DFT results

Crystal	Symmetry	Method	Result
U(C$_2$O$_4$)$_2$·2H$_2$O	No. 15	r2SCAN+rVV10	mean atoms-in-molecules (AIM) basin volume for U 15.6 Å³; mean atoms-in-molecules (AIM) basin volume for H 1.8 Å³; mean atoms-in-molecules (AIM) basin volume for C 5.1 Å³; mean atoms-in-molecules (AIM) basin volume for O 15.4 Å³
BaPdScS$_3$	No. 63	DFT (r2SCAN)	mean atoms-in-molecules (AIM) basin volume for Ba 25.3 Å³; mean atoms-in-molecules (AIM) basin volume for Pd 18.0 Å³; mean atoms-in-molecules (AIM) basin volume for Sc 10.4 Å³; mean atoms-in-molecules (AIM) basin volume for S 25.9 Å³
YScCuIn	No. 216	DFT (r2SCAN)	mean atoms-in-molecules (AIM) basin volume for Y 16.7 Å³; mean atoms-in-molecules (AIM) basin volume for Sc 13.3 Å³; mean atoms-in-molecules (AIM) basin volume for Cu 24.6 Å³; mean atoms-in-molecules (AIM) basin volume for In 33.5 Å³
GdFeO3-type YTiO$_3$	-	r2SCAN+U	mean atoms-in-molecules (AIM) basin volume for Y 12.1 Å³; mean atoms-in-molecules (AIM) basin volume for Ti 7.8 Å³; mean atoms-in-molecules (AIM) basin volume for O 12.7 Å³
HfAuZn	P63/mmc	DFT (r2SCAN)	mean atoms-in-molecules (AIM) basin volume for Hf 14.5 Å³; mean atoms-in-molecules (AIM) basin volume for Au 23.5 Å³; mean atoms-in-molecules (AIM) basin volume for Zn 13.8 Å³
C$_{22}$H$_{24}$Cd$_2$N$_6$O$_{14}$	No. 2	r2SCAN+rVV10	mean atoms-in-molecules (AIM) basin volume for N 12.6 Å³; mean atoms-in-molecules (AIM) basin volume for H 4.1 Å³; mean atoms-in-molecules (AIM) basin volume for Cd 14.7 Å³; mean atoms-in-molecules (AIM) basin volume for C 8.5 Å³; mean atoms-in-molecules (AIM) basin volume for O 16.6 Å³
BaLaAuTe$_3$	No. 11	r2SCAN+rVV10	mean atoms-in-molecules (AIM) basin volume for Ba 28.6 Å³; mean atoms-in-molecules (AIM) basin volume for La 23.0 Å³; mean atoms-in-molecules (AIM) basin volume for Au 25.6 Å³; mean atoms-in-molecules (AIM) basin volume for Te 44.1 Å³
Zr6NiGa2	P-62m	DFT (r2SCAN)	mean atoms-in-molecules (AIM) basin volume for Zr 18.3 Å³; mean atoms-in-molecules (AIM) basin volume for Ni 21.0 Å³; mean atoms-in-molecules (AIM) basin volume for Ga 24.4 Å³
La$_2$Ni$_3$	No. 71	DFT (r2SCAN)	mean atoms-in-molecules (AIM) basin volume for La 21.9 Å³; mean atoms-in-molecules (AIM) basin volume for Ni 17.0 Å³
Mg(BC$_4$N$_4$)$_2$·2H$_2$O	No. 122	r2SCAN+rVV10	mean atoms-in-molecules (AIM) basin volume for Mg 4.7 Å³; mean atoms-in-molecules (AIM) basin volume for B 2.0 Å³; mean atoms-in-molecules (AIM) basin volume for C 12.1 Å³; mean atoms-in-molecules (AIM) basin volume for O 20.6 Å³; mean atoms-in-molecules (AIM) basin volume for N 22.0 Å³; mean atoms-in-molecules (AIM) basin volume for H 1.8 Å³
Cs$_4$ZnS$_3$	No. 14	r2SCAN+rVV10	mean atoms-in-molecules (AIM) basin volume for Cs 40.3 Å³; mean atoms-in-molecules (AIM) basin volume for Zn 15.5 Å³; mean atoms-in-molecules (AIM) basin volume for S 39.3 Å³
CaCu$_8$Sb$_4$	No. 87	DFT (r2SCAN)	mean atoms-in-molecules (AIM) basin volume for Ca 15.6 Å³; mean atoms-in-molecules (AIM) basin volume for Cu 13.4 Å³; mean atoms-in-molecules (AIM) basin volume for Sb 27.7 Å³
Ni$_4$Al$_{11}$	No. 2	DFT (r2SCAN)	mean atoms-in-molecules (AIM) basin volume for Ni 24.4 Å³; mean atoms-in-molecules (AIM) basin volume for Al 9.9 Å³
SrRhZn3	P4/nmm	DFT (r2SCAN)	mean atoms-in-molecules (AIM) basin volume for Sr 19.8 Å³; mean atoms-in-molecules (AIM) basin volume for Rh 24.6 Å³; mean atoms-in-molecules (AIM) basin volume for Zn 19.5 Å³
Zn$_6$P$_5$	No. 167	DFT (r2SCAN)	mean atoms-in-molecules (AIM) basin volume for Zn 13.2 Å³; mean atoms-in-molecules (AIM) basin volume for P 21.8 Å³
ZrNiPdAl$_5$	No. 107	DFT (r2SCAN)	mean atoms-in-molecules (AIM) basin volume for Zr 16.5 Å³; mean atoms-in-molecules (AIM) basin volume for Ni 18.6 Å³; mean atoms-in-molecules (AIM) basin volume for Pd 24.6 Å³; mean atoms-in-molecules (AIM) basin volume for Al 12.3 Å³
Fe$_2$Ni$_9$Ga	No. 123	DFT (r2SCAN)	mean atoms-in-molecules (AIM) basin volume for Fe 10.1 Å³; mean atoms-in-molecules (AIM) basin volume for Ni 11.1 Å³; mean atoms-in-molecules (AIM) basin volume for Ga 11.1 Å³
FeRu$_3$	No. 59	DFT (r2SCAN)	mean atoms-in-molecules (AIM) basin volume for Fe 10.0 Å³; mean atoms-in-molecules (AIM) basin volume for Ru 14.1 Å³
Ni12CuB5	Immm	DFT (r2SCAN)	mean atoms-in-molecules (AIM) basin volume for Ni 9.9 Å³; mean atoms-in-molecules (AIM) basin volume for Cu 10.5 Å³; mean atoms-in-molecules (AIM) basin volume for B 6.7 Å³
Rb2UO2Cl4	C2/m	r2SCAN+rVV10	mean atoms-in-molecules (AIM) basin volume for Rb 27.2 Å³; mean atoms-in-molecules (AIM) basin volume for U 16.1 Å³; mean atoms-in-molecules (AIM) basin volume for O 18.1 Å³; mean atoms-in-molecules (AIM) basin volume for Cl 31.2 Å³
Mg$_3$Rh$_2$Ag$_3$	No. 189	DFT (r2SCAN)	mean atoms-in-molecules (AIM) basin volume for Mg 5.8 Å³; mean atoms-in-molecules (AIM) basin volume for Rh 25.6 Å³; mean atoms-in-molecules (AIM) basin volume for Ag 22.2 Å³
CuMg$_6$ZnO$_8$	No. 123	r2SCAN+U	mean atoms-in-molecules (AIM) basin volume for Cu 8.5 Å³; mean atoms-in-molecules (AIM) basin volume for Mg 4.5 Å³; mean atoms-in-molecules (AIM) basin volume for Zn 8.4 Å³; mean atoms-in-molecules (AIM) basin volume for O 13.3 Å³
C$_7$H$_6$Cl$_2$O$_3$S	No. 2	r2SCAN+rVV10	mean atoms-in-molecules (AIM) basin volume for C 7.2 Å³; mean atoms-in-molecules (AIM) basin volume for H 5.3 Å³; mean atoms-in-molecules (AIM) basin volume for O 17.6 Å³; mean atoms-in-molecules (AIM) basin volume for S 26.1 Å³; mean atoms-in-molecules (AIM) basin volume for Cl 30.7 Å³
C$_{12}$H$_{13}$IN$_2$O$_4$	No. 4	r2SCAN+rVV10	mean atoms-in-molecules (AIM) basin volume for C 10.0 Å³; mean atoms-in-molecules (AIM) basin volume for H 4.4 Å³; mean atoms-in-molecules (AIM) basin volume for O 17.6 Å³; mean atoms-in-molecules (AIM) basin volume for N 14.7 Å³; mean atoms-in-molecules (AIM) basin volume for I 44.4 Å³